{"formula": "MgZnGeO4", "sg": "P4122", "case": "at 300 K", "xc": "r2SCAN meta-GGA", "frequency at which the normalised accumulated lattice thermal conductivity for 100 nm crystallites reaches 50% [cm^-1]": 88, "frequency at which the normalised accumulated lattice thermal conductivity for 100 nm crystallites reaches 90% [cm^-1]": 206}
{"formula": "NiCr2Se4", "sg": "C2/m", "case": "calculated at 600 K", "xc": "r2SCAN meta-GGA", "frequency at which the normalised accumulated lattice thermal conductivity for 100 nm crystallites reaches 50% [cm^-1]": 72, "frequency at which the normalised accumulated lattice thermal conductivity for 100 nm crystallites reaches 90% [cm^-1]": 141}
{"formula": "theta-alumina", "case": "calculated at 300 K", "xc": "r2SCAN meta-GGA", "frequency at which the normalised accumulated lattice thermal conductivity for 100 nm crystallites reaches 50% [cm^-1]": 218, "frequency at which the normalised accumulated lattice thermal conductivity for 100 nm crystallites reaches 90% [cm^-1]": 416}
{"formula": "GaV2O5", "sg": "C2/c", "case": "calculated at 300 K", "xc": "r²SCAN+U", "frequency at which the normalised accumulated lattice thermal conductivity for 100 nm crystallites reaches 50% [cm^-1]": 106, "frequency at which the normalised accumulated lattice thermal conductivity for 100 nm crystallites reaches 90% [cm^-1]": 285}
{"formula": "ordered Mg0.2Zn0.8O", "sg": "P3m1", "case": "calculated at 300 K", "xc": "r2SCAN meta-GGA", "frequency at which the normalised accumulated lattice thermal conductivity for 100 nm crystallites reaches 50% [cm^-1]": 114, "frequency at which the normalised accumulated lattice thermal conductivity for 100 nm crystallites reaches 90% [cm^-1]": 259}
{"formula": "BaGe2P2", "sg": "P42mc", "case": "calculated at 300 K", "xc": "r2SCAN meta-GGA", "frequency at which the normalised accumulated lattice thermal conductivity for 100 nm crystallites reaches 50% [cm^-1]": 42, "frequency at which the normalised accumulated lattice thermal conductivity for 100 nm crystallites reaches 90% [cm^-1]": 118}
{"formula": "Mg3PtO2(BO3)2", "sg": "C2/m", "case": "calculated at 600 K", "xc": "r2SCAN meta-GGA", "frequency at which the normalised accumulated lattice thermal conductivity for 100 nm crystallites reaches 50% [cm^-1]": 134, "frequency at which the normalised accumulated lattice thermal conductivity for 100 nm crystallites reaches 90% [cm^-1]": 298}
{"formula": "HgIn4P4S", "sg": "R3m", "case": "calculated at 300 K", "xc": "r²SCAN+rVV10", "frequency at which the normalised accumulated lattice thermal conductivity for 100 nm crystallites reaches 50% [cm^-1]": 69, "frequency at which the normalised accumulated lattice thermal conductivity for 100 nm crystallites reaches 90% [cm^-1]": 137}
{"formula": "SrSi2B2O8", "sg": "Pnma", "case": "calculated at 300 K", "xc": "r2SCAN meta-GGA", "frequency at which the normalised accumulated lattice thermal conductivity for 100 nm crystallites reaches 50% [cm^-1]": 87, "frequency at which the normalised accumulated lattice thermal conductivity for 100 nm crystallites reaches 90% [cm^-1]": 384}
{"formula": "CsFe2Se3", "sg": "Cmcm", "case": "calculated at 300 K", "xc": "r²SCAN+rVV10", "frequency at which the normalised accumulated lattice thermal conductivity for 100 nm crystallites reaches 50% [cm^-1]": 46, "frequency at which the normalised accumulated lattice thermal conductivity for 100 nm crystallites reaches 90% [cm^-1]": 191}
{"formula": "MnCrAsO6", "sg": "P42nm", "case": "calculated at 300 K", "xc": "r²SCAN+U", "frequency at which the normalised accumulated lattice thermal conductivity for 100 nm crystallites reaches 50% [cm^-1]": 160, "frequency at which the normalised accumulated lattice thermal conductivity for 100 nm crystallites reaches 90% [cm^-1]": 322}
{"formula": "La3CoO6", "sg": "Cmc21", "case": "calculated at 600 K", "xc": "r²SCAN+U", "frequency at which the normalised accumulated lattice thermal conductivity for 100 nm crystallites reaches 50% [cm^-1]": 51, "frequency at which the normalised accumulated lattice thermal conductivity for 100 nm crystallites reaches 90% [cm^-1]": 224}
{"formula": "BiFeSbO6", "sg": "P-3", "case": "calculated at 600 K", "xc": "r²SCAN+U", "frequency at which the normalised accumulated lattice thermal conductivity for 100 nm crystallites reaches 50% [cm^-1]": 62, "frequency at which the normalised accumulated lattice thermal conductivity for 100 nm crystallites reaches 90% [cm^-1]": 236}
{"formula": "AgMn2InTe4", "sg": "I-42m", "case": "calculated at 300 K", "xc": "r²SCAN+rVV10", "frequency at which the normalised accumulated lattice thermal conductivity for 100 nm crystallites reaches 50% [cm^-1]": 29, "frequency at which the normalised accumulated lattice thermal conductivity for 100 nm crystallites reaches 90% [cm^-1]": 82}
{"formula": "YAgGe", "sg": "F-43m", "case": "calculated at 600 K", "xc": "r2SCAN meta-GGA", "frequency at which the normalised accumulated lattice thermal conductivity for 100 nm crystallites reaches 50% [cm^-1]": 45, "frequency at which the normalised accumulated lattice thermal conductivity for 100 nm crystallites reaches 90% [cm^-1]": 139}
{"formula": "BaLaCuO4", "sg": "I4mm", "case": "calculated at 300 K", "xc": "r2SCAN meta-GGA", "frequency at which the normalised accumulated lattice thermal conductivity for 100 nm crystallites reaches 50% [cm^-1]": 72, "frequency at which the normalised accumulated lattice thermal conductivity for 100 nm crystallites reaches 90% [cm^-1]": 295}
{"formula": "Lu2Cu(SO4)2(TeO3)2", "sg": "P-1", "case": "calculated at 300 K", "xc": "r2SCAN meta-GGA", "frequency at which the normalised accumulated lattice thermal conductivity for 100 nm crystallites reaches 50% [cm^-1]": 44, "frequency at which the normalised accumulated lattice thermal conductivity for 100 nm crystallites reaches 90% [cm^-1]": 227}
{"formula": "MgMo2O2(PO4)2", "sg": "P-1", "case": "calculated at 600 K", "xc": "r²SCAN+U", "frequency at which the normalised accumulated lattice thermal conductivity for 100 nm crystallites reaches 50% [cm^-1]": 101, "frequency at which the normalised accumulated lattice thermal conductivity for 100 nm crystallites reaches 90% [cm^-1]": 344}
{"formula": "Ba3CaMo2O9", "sg": "C2", "case": "at 300 K", "xc": "r²SCAN+U", "frequency at which the normalised accumulated lattice thermal conductivity for 100 nm crystallites reaches 50% [cm^-1]": 68, "frequency at which the normalised accumulated lattice thermal conductivity for 100 nm crystallites reaches 90% [cm^-1]": 288}
{"formula": "NdMnSbO", "sg": "P4/nmm", "case": "at 300 K", "xc": "r2SCAN meta-GGA", "frequency at which the normalised accumulated lattice thermal conductivity for 100 nm crystallites reaches 50% [cm^-1]": 75, "frequency at which the normalised accumulated lattice thermal conductivity for 100 nm crystallites reaches 90% [cm^-1]": 341}
{"formula": "SrBiCuOSe2", "sg": "P21/m", "case": "calculated at 300 K", "xc": "r2SCAN meta-GGA", "frequency at which the normalised accumulated lattice thermal conductivity for 100 nm crystallites reaches 50% [cm^-1]": 41, "frequency at which the normalised accumulated lattice thermal conductivity for 100 nm crystallites reaches 90% [cm^-1]": 539}
{"formula": "Nb2Te3", "sg": "C2/m", "case": "calculated at 300 K", "xc": "r²SCAN+rVV10", "frequency at which the normalised accumulated lattice thermal conductivity for 100 nm crystallites reaches 50% [cm^-1]": 52, "frequency at which the normalised accumulated lattice thermal conductivity for 100 nm crystallites reaches 90% [cm^-1]": 111}
{"formula": "Sr3FeN3", "sg": "P63/m", "case": "at 300 K", "xc": "r2SCAN meta-GGA", "frequency at which the normalised accumulated lattice thermal conductivity for 100 nm crystallites reaches 50% [cm^-1]": 68, "frequency at which the normalised accumulated lattice thermal conductivity for 100 nm crystallites reaches 90% [cm^-1]": 135}
{"formula": "tetragonal TmAgTe2", "case": "calculated at 300 K", "xc": "r²SCAN+rVV10", "frequency at which the normalised accumulated lattice thermal conductivity for 100 nm crystallites reaches 50% [cm^-1]": 32, "frequency at which the normalised accumulated lattice thermal conductivity for 100 nm crystallites reaches 90% [cm^-1]": 89}